Simulation summary

According to rev-vdW-DF2, the transition-state structure for O diffusing into ZrSi2(021) (Si termination) (axes c < a < b, 1.6 O atoms/nm², between its most stable site up to 2.58 Å deep and that 2.58 to 5.16 Å deep) has a vibrational frequency of O in the fixed host (lower of two modes across the path) of 246 cm⁻¹ and a vibrational frequency of O in the fixed host (higher of two modes across the path) of 711 cm⁻¹.

According to DFT (r2SCAN), one additional O atom incorporated in an amorphous Ta39Al14N47 matrix (in one cell, at the most stable site, with nearby atoms Al 1.78, Al 1.81, Ta 2.18, Ta 2.29 Å away) (remark: a most stable site has a host atom moved to another place, and a lower one may have been missed; a learned potential made the glass) has a vibrational frequency of O in the fixed host (lowest of three modes) of 400 cm⁻¹, a vibrational frequency of O in the fixed host (middle of three modes) of 476 cm⁻¹ and a vibrational frequency of O in the fixed host (highest of three modes) of 662 cm⁻¹.

At the rev-vdW-DF2 level, the transition state for diffusion of O into the Si/Ti-terminated C54-TiSi2(131) surface (axes a < b < c, the most weakly bound atom of an adsorbed layer of 5.4 O atoms/nm² (4 per cell), with the others left on the surface, between its most stable site on the surface and that up to 2.15 Å deep) (remark: the saddle leads to a state with another adatom moved) shows a vibrational frequency of O in the fixed host (lower of two modes across the path) of 367 cm⁻¹ and a vibrational frequency of O in the fixed host (higher of two modes across the path) of 584 cm⁻¹.

At the DFT (r2SCAN) level, one additional O atom incorporated in an amorphous W64B20N16 matrix (one structural model, energetically preferred site, distances to W: 1.99, 2.19, 2.21, 2.27 Å) (remark: a most stable site has a host atom moved to another place, and a lower one may have been missed; a learned potential made the glass) shows a vibrational frequency of O in the fixed host (lowest of three modes) of 348 cm⁻¹, a vibrational frequency of O in the fixed host (middle of three modes) of 352 cm⁻¹ and a vibrational frequency of O in the fixed host (highest of three modes) of 570 cm⁻¹.

According to rev-vdW-DF2, subsurface interstitial O under the Si-terminated PtSi(011) surface (axes b < a < c, the most weakly bound atom of an adsorbed layer of 5.1 O atoms/nm² (4 per cell), with the others left on the surface, most stable site 2.37 to 4.73 Å deep) (remark: the layer reconstructs the surface, and other reconstructions may be lower; a host atom moved far off its site) has a vibrational frequency of O in the fixed host (lowest of three modes) of 319 cm⁻¹, a vibrational frequency of O in the fixed host (middle of three modes) of 383 cm⁻¹ and a vibrational frequency of O in the fixed host (highest of three modes) of 572 cm⁻¹.

At the rev-vdW-DF2 level, O_ad on RuAl(110) (mixed Al/Ru termination) (least strongly bound atom of the O adlayer (5.3 nm⁻², 4 per cell), lowest-energy site, other adatoms remaining on the surface) shows a vibrational frequency of O in the fixed host (lowest of three modes) of 271 cm⁻¹, a vibrational frequency of O in the fixed host (middle of three modes) of 478 cm⁻¹ and a vibrational frequency of O in the fixed host (highest of three modes) of 524 cm⁻¹.

At the rev-vdW-DF2 level, the transition state for diffusion of O into the Si-terminated NbSi2(10-12) surface (1.0 O atoms/nm², between its most stable site up to 2.15 Å deep and that 2.15 to 4.3 Å deep) shows a vibrational frequency of O in the fixed host (lower of two modes across the path) of 457 cm⁻¹ and a vibrational frequency of O in the fixed host (higher of two modes across the path) of 658 cm⁻¹.

According to DFT (r2SCAN), one additional O atom incorporated in an amorphous W4N matrix (one structural model, energetically preferred site, distances to W: 2.07, 2.11, 2.11, 2.23 Å) (remark: a most stable site has a host atom moved to another place, and a lower one may have been missed; a learned potential made the glass) has a vibrational frequency of O in the fixed host (lowest of three modes) of 452 cm⁻¹, a vibrational frequency of O in the fixed host (middle of three modes) of 487 cm⁻¹ and a vibrational frequency of O in the fixed host (highest of three modes) of 507 cm⁻¹.